Simulation summary

With r2SCAN+rVV10, we obtain for CF$_{4}$ on the Ge(100)-(2×1):H surface, one H on every dimer atom (coverage 0.78 per nm², intact) a surface distortion energy of 0.00 eV, an adsorbate distortion energy of 0.00 eV, an interaction term of the adsorption energy, with adsorbate and surface in their deformed geometries of -0.19 eV, an E$_{ads}$,nl (nonlocal dispersion part of the adsorption energy) of -0.15 eV, a ΔZPE_ads of 0.01 eV and a highest-frequency harmonic mode of the adsorbate of 1233 cm^-1. Calculations on SiH$_{3}$(NiPr$_{2}$) on the bare copper (100) surface (coverage 0.99 per nm², intact) with r2SCAN+rVV10 (remark: at best metastable, as a reacted form is lower in r2SCAN+rVV10) yield a surface distortion energy of 0.16 eV, an adsorbate distortion energy of 2.40 eV, an interaction term of the adsorption energy, with adsorbate and surface in their deformed geometries of -3.90 eV and an E$_{ads}$,nl (nonlocal dispersion part of the adsorption energy) of -0.75 eV.